DFT results

formula, case, functional, saddle-point energy with respect to the gaseous reactant [eV], "transition-state destabilisation relative to the clean surface, both energies referenced to the gas (positive = less stable) [eV]"
the reaction MoO2I2* → MoO2I* + I* on Mo(321) precovered with 5.4 Si per nm², 1.11 nm² cell, RPBE//rev-vdW-DF2, -1.96, 2.70